Simulation summary

1. an O vacancy near the interface of monoclinic HfO2(001) on amorphous SiO2, 2.0 Å into the amorphous SiO2 from interface 1, at a site bonded to 2 Si: DFT (r2SCAN) (remark: one site in one model; a metastable level in HSE06; the same calculation in HSE06 missed its lab check) E_t − E_V (+2/+1, m-HfO2) 3.43 eV